Computed values

## TbTiSi (space group No. 129)
PBEsol+DMFT results
largest lasting moment of a d shell in the paramagnet: 0.298 μB
largest instantaneous moment of a d shell: 1.649 μB
mass enhancement of the quasiparticles: 1.179